Calculated properties

compound & system & functional & remark & wave number (harmonic) [cm^-1] \\
\hline
α-cristobalite SiO$_2$(101) surface with 4.9 single silanol groups per nm² & band of the skeletal bend at CH bonded to two C and Ru (mixed with the Ru-C stretch of C bonded to O and Ru; skeletal bend at Ru bonded to six C and O; the lower in wavenumber of 2 such; one mode per cell) at the reacting site after the step Ru(chd)(CO)3 → Ru(chd)(CO)2* + CO (chd = 1,3-cyclohexadiene), A$_{cell}$ = 1.6 nm² & DFT-PBEsol & such values missed their lab check in r2SCAN+rVV10; the product may have lower forms & 535 \\